Formula  Symmetry  Functional  Nearest-neighbour bond length d(Pt–Ga) [Å]  Nearest-neighbour bond length d(Pt–Zn) [Å]  Nearest-neighbour bond length d(Y–Pt) [Å]
YPt2ZnGa  I-4m2, no. 119  r²SCAN  2.57  2.57  3.06